Calculated properties

Within r2SCAN, ordered MgHf0.5Zr0.5Au2 in P4/mmm is found to have a resistivity from phonons at 300 K (in the basal plane) of 26.67 μΩ cm, a resistivity from phonons at 300 K (along c) of 26.70 μΩ cm, an electron-phonon coupling constant λ of 0.682 and an electrons' mean free path at 300 K of 4.777 nm.
Within r2SCAN, Zn2Mg4GeO8 in I4/mmm is found to have a highest zone-centre vibration of the computed cell of 622.3 cm⁻¹ and an energy of mixing from Mg6GeO8 and Zn6GeO8 in the Fm-3m structure of -3.048 meV/atom.
ZnCd2S2Te in I-4m2 was studied in r2SCAN+rVV10, where its electron effective mass equals 0.13 electron masses.
Ni2PtCo2 in C2/m was studied in r2SCAN, where its calculated band gap equals 0.00 eV.
BiTiS2 in P-6m2 (+5.4% shear deformation between [11-20] and [0001]) was studied in SCAN, where its density of states within about 0.2 eV of the Fermi level equals 0.276 states/eV per atom, its mean Fermi velocity equals 7.250 10⁵ m/s, its spin polarisation near the Fermi level equals 10.30 % and its largest spin moment on one atom equals 0.698 μB.
FrKCl2 in R-3m was studied in PET-MAD-S 1.6+D3(BJ) (machine-learned potential), where its formation energy equals -2.22 eV per atom.
Within r2SCAN, ordered Cd0.5Hg0.25Zn0.25S in R3m is found to have a volume of 24.1 Å³ per atom.
Within PBEsol+DMFT, Ti2TaSi6 in C222 is found to have a largest lasting moment of a d shell in the paramagnet of 0.085 μB, a largest instantaneous moment of a d shell of 1.631 μB and a mass enhancement of the quasiparticles of 1.069.
Within PET-OMAD-S (machine-learned potential), ordered PbZnSe1.5Te0.5 in Cm (remark: without LO-TO splitting) is found to have a highest zone-center phonon of 210 cm⁻¹.
MgSnTe2 in R-3m (at 2 GPa) was studied in HSE06, where its volume equals 28.1 Å³ per atom.
ordered Mg0.5Cd0.25Zn0.25O in P-4m2 (+1% (001) biaxial strain) was studied in r2SCAN, where its strain normal to the (001) plane equals -1.583 %.
Within PBEsol, Mo2TaTi in Pmmm is found to have a lowest optical phonon at the zone centre (negative if imaginary) of 143.6 cm⁻¹, an electron-phonon coupling constant λ of 0.841 and an electrons' mean free path at 300 K of 3.971 nm.
AlGa2In3As6 in Pmm2 was studied in r2SCAN+D3(BJ)-ATM, where its hole mass (harmonic mean over directions) equals 0.119 m_e.
Within r2SCAN, HgAu2GeTe4 in I-42m is found to have a lattice constant a of 6.395 Å, a lattice constant c of 12.40 Å, a density of 7.715 g/cm³, a mean distance to the nearest neighbour of 2.700 Å, a shortest distance from Te to its first shell of neighbours of 2.656 Å and a longest distance from Te to its first shell of neighbours of 2.881 Å.
AlKH2 in Cmcm was studied in PET-OMat-S (machine-learned potential) (remark: without LO-TO splitting), where its highest zone-center phonon equals 1584 cm⁻¹.
Within r2SCAN, Ga2InAg3S6 in C2/m is found to have a mean electronic relative permittivity of 7.004 and a long-wavelength refractive index (mean over directions) of 2.646.